Computed values

ordered Sn0.125Si0.875C in P3m1; PBE+D3; calculated band gap Eg: 0.96 eV
ordered Al0.25In0.75N in Pm-3m, on the lattice of ScIn3N4; PBE; isotropic aggregate VP: 6.040 km s⁻¹; vt (polycrystal): 3.567 km s⁻¹; Debye temperature from elastic constants: 504.1 K
IGZO in R3m, -3% uniaxial strain along [11-20], other dimensions held; PBEsol; avg. NN distance rNN: 1.965 Å; shortest Ga–neighbor distance in the first coordination shell: 1.885 Å; largest Ga–ligand distance in the first coordination shell: 1.968 Å
fcc cobalt, +1.5% uniaxial strain along [111]; revPBE; calculated band gap Eg: 0.00 eV; vs expt.: unstrained Co (A1, Fm-3m): band gap 0 eV (metallic, no gap)
Na5KS6 in Amm2; AM05; E_form: -0.87 eV per atom
PbSiC2 in R3m, on the lattice of SnSiC2; HSE06@PBE; calculated band gap Eg: 1.40 eV
ordered Sn0.5Si0.5O2 in C2, -0.8% uniaxial strain along [010]; LDA; volume per atom: 15.7 A^3/atom
tungsten disulphide, sheet, -2% biaxial strain in its plane; WC; calculated lowest direct band-gap energy E_dir: 2.220 eV